Computed values

MnN (space group Pmmn) by DFT-r2SCAN → highest spin moment in any atom-centred sphere 3.36 μB [expt.: MnN (θ, tetragonally distorted rocksalt, I4/mmm): ordered moment 3.3 μB (for Mn, 298 K, neutron powder diffraction)]
Zr2CoAg (space group P4/mmm) by DFT-r2SCAN → minimum zirconium–cobalt bond distance d_min 2.77 Å, minimum zirconium–silver bond distance d_min 3.02 Å
Ba2NiCuN (space group P4/mmm) by DFT-r2SCAN → R(450 nm) 41 %, R(550 nm) 42 %, R(633 nm) 41 %, R(650 nm) 41 %
Y2PdZn16 (space group R3m) by DFT-r2SCAN → density of electronic states at εF 0.33 per eV per atom
ordered Ba0.3Ca0.7 (space group C2/m) by DFT-r2SCAN → net magnetic moment μ 0.0 μB/atom
LaPt2P2 (space group P4/nmm) by DFT-r2SCAN → (ρλ)_max (worst transport axis) 50.8 ×10⁻¹⁶ Ω m²
Ba4Cu3Zn (space group Pmm2) by DFT-r2SCAN → interband imaginary permittivity ε″ at 3 eV 4.6, interband imaginary permittivity ε″ at 5 eV 2.4
HoRu2SiC (space group Cmcm) by DFT-r2SCAN → EFG tensor eigenvalue Vzz for C -2.86 ×10²¹ V/m², asymmetry parameter of the electric field gradient at C 0.29
LiY3Tl4 (space group R-3m) by DFT-r2SCAN → EFG tensor eigenvalue Vzz for Li 0.05 ×10²¹ V/m², asymmetry parameter of the electric field gradient at Li 0.00, Li quadrupolar coupling magnitude 0.051 MHz, maximum lithium nuclear quadrupole resonance (NQR) frequency 0.025 MHz
Y4CuZn2Al (space group R-3m) by DFT-r2SCAN → shear modulus 36.6 GPa, modulus of elasticity 92.8 GPa, Poisson's ratio ν 0.27, D_calc 5.34 g cm⁻³, bulk modulus of elasticity 66.9 GPa, universal elastic anisotropy index 0.64
Rb3Ce2PuTe6 (space group C2/m) by r2SCAN+rVV10 → energy offset ΔE to the next same-spin valence band 0.00 eV, energy offset to the valence-band maximum of the other spin channel 0.37 eV
CoNi5 (space group P-6m2) by DFT-r2SCAN → mean imaginary part of the interband dielectric function from 800 to 2500 nm 37
CaLa2Pd4Ga2 (space group C2/m) by DFT-r2SCAN → avg. Bader charge (Ca) 1.43 e, avg. Bader charge (La) 1.40 e, avg. Bader charge (Pd) -1.01 e, avg. Bader charge (Ga) -0.09 e
In5Te (space group Cmmm) by DFT-r2SCAN → E_f 0.0 eV/atom
LaRhPF (space group P4/nmm) by DFT-r2SCAN → (ρλ)_max (worst transport axis) 189 ×10⁻¹⁶ Ω m²
LaCuAl4 (space group Cmcm) by DFT-r2SCAN → minimum copper–aluminum bond distance d_min 2.39 Å, minimum Al–Al interatomic distance 2.61 Å, minimum lanthanum–aluminum bond distance d_min 3.04 Å
Ca4PtBi (space group C2/c) by DFT-r2SCAN → Ca 3d partial density of states at the Fermi level per eV per Ca atom 0.46, Pt 5d partial density of states at the Fermi level per eV per Pt atom 0.12, Bi 6s partial density of states at the Fermi level per eV per Bi atom 0.015, Bi 6p partial density of states at the Fermi level per eV per Bi atom 0.24
Dy2Mn12P7 (space group P-6) by DFT-r2SCAN → E_f -0.8 eV/atom
Mg2Pt3Zn4 (space group C2/m) by DFT-r2SCAN → optical absorption per unit volume of a small spherical particle in water between 400 and 700 nm 20 μm²/μm³, optical absorption per unit volume of a small spherical particle in water between 700 and 1350 nm 5.6 μm²/μm³
KAc2NpO6(O2) (space group P2/m) by DFT-r2SCAN → conduction-band effective mass 5.80 mₑ
Ta3Ir5 (space group Cmmm) by DFT-r2SCAN (remark: metallic, and in good metals electrons carry most of the heat) → Pugh's ductility index (B/G) 2.05, longitudinal wave velocity 5.03 km/s, shear-wave speed cs 2.74 km/s, vm 3.05 km/s, Debye temperature θD 365 K, κ_min 0.94 W m-1 K-1
Li2TlBr3 (space group P-4m2) by r2SCAN+rVV10 → me* in the ab plane 0.34 mₑ, effective mass of electrons along the crystallographic c axis 0.68 mₑ
DyNiGe2 (space group Cmcm) by DFT-r2SCAN → germanium 4p occupation number per atom 2.9, occupied Ge 4p band center relative to the Fermi level -3.72 eV
Li3SmBi2 (space group P-3m1) by DFT-r2SCAN → R(450 nm) 44 %, R(550 nm) 40 %, R(633 nm) 45 %, R(650 nm) 46 %
Hf2ZrAu4Sn4 (space group I-42m) by DFT-r2SCAN → average Bader volume per Hf atom 15.5 Å3, average Bader volume per Zr atom 15.4 Å3, average Bader volume per Au atom 28.7 Å3, average Bader volume per Sn atom 25.9 Å3
BaTb2PdO5 (space group P4/mbm) by DFT-r2SCAN → me* in the ab plane 5.3 mₑ, effective mass of electrons along the crystallographic c axis 1.9 mₑ
Ti11Ni4Ga9 (space group Cmmm) by DFT-r2SCAN → Ni local moment 0.04 μB
Sn5O2(PO4)2 (space group P-1) by DFT-r2SCAN → stiffness coefficient c11 46.3 GPa, stiffness coefficient c12 9.4 GPa, stiffness coefficient c13 1.4 GPa, stiffness coefficient c22 39.2 GPa, stiffness coefficient c23 5.2 GPa, stiffness coefficient c33 48.3 GPa
ZrPd15Bi4 (space group P4/mmm) by DFT-r2SCAN → N(EF) including spin-orbit coupling 0.67 per eV per atom
V4OF11 (space group P1) by r2SCAN+U shifted to the HSE06 gap → index of refraction at 49° to the a-axis for a wavelength of 589 nm 1.68, RI at 589 nm (20° from the c axis) 1.70, refractive index at 589 nm for light polarized at 40° to b 2.04
Sc6GaP2Se3 (space group C2/m) by DFT-r2SCAN → shear modulus 55.4 GPa, modulus of elasticity 137 GPa, Poisson's ratio ν 0.24, D_calc 4.41 g cm⁻³, bulk modulus of elasticity 87.2 GPa, universal elastic anisotropy index 0.55
Cm6ZrO12 (space group R-3) by DFT-r2SCAN → occupation number n_6d per Cm atom 1.2, centroid of the occupied Cm 6d PDOS (EF = 0) -3.57 eV, occupation number n_5f per Cm atom 7.0, centroid of the occupied Cm 5f PDOS (EF = 0) -1.60 eV, zirconium 4d occupation number per atom 1.7, occupied Zr 4d band center relative to the Fermi level -3.82 eV